Computed values

compound & symmetry & system & functional & result & experiment \\
\hline
PdAuSn8 & C222 & +1.6% biaxial strain in the (010) plane, other dimensions held & DFT (PBEsol) & density of states within about 0.2 eV of the Fermi energy 0.391 states/eV per atom; half-trace of the in-plane stress tensor (compression negative) 2.197 GPa & - \\
Mo4S2Se3Te3 & P3m1, No. 156 & - & DFT-LDA & E_form -0.6 eV/atom & - \\
CaTlScN2 & R3m, No. 160 & - & TPSS & theoretical E_g (direct) 2.055 eV & - \\
wurtzite AlAs & P63mc, No. 186 & - & DFT (PBE) & crystallographic density D_x 3.601 g cm⁻³; ⟨d_NN⟩ 2.478 angstrom; a-axis lattice constant 4.042 angstrom; c lattice constant 6.643 angstrom; average distance from the As site to its 4 nearest neighbors 2.480 angstrom & AlAs (F-43m): density = 3.729 g/cm³ (300 K) \\